DFT results

compound, symmetry, theory, remark, net magnetic moment μ [μ_B/atom]
TiSi2N4, P-3m1, HSE06, -, 0.00
SiSeS, Pna21, HSE06+D3, -, 0.00
Ti4N3Cl2, P-3m1, vdW-DF3-opt2, -, 0.00
Bi2In2Te5, P-3m1, rev-vdW-DF2, -, 0.00
TmZrPtAgSn2, R3m, r2SCAN+rVV10, 4f moments left out, 0.00
Sc2AsTe, R-3m, r2SCAN, -, 0.00
Na5AgP6O18, P1, r2SCAN+rVV10, -, 0.00
InGaAs2, I-42d, HSE06, -, 0.00
K4ZnGa12P10, I-43m, r2SCAN, -, 0.00
LuMgScHfO6, P21, r2SCAN, -, 0.00
Tc3H, R-3c, r2SCAN, -, 0.00
SiTe, R3m, r2SCAN, -, 0.00